Calculated properties

Formula & System & Theory & Remark & Solute segregation energy, referenced to a substitutional site in bulk NiAl (negative values favour segregation) [eV] \\
\hline
Si substituting for Ni at the Σ7 (321)[-111] symmetric tilt grain boundary in CsCl-type NiAl & substituting for Ni 2.1 Å from the boundary plane, one solute atom per 0.92 nm² & r2SCAN & not checked against measurements & -0.83 \\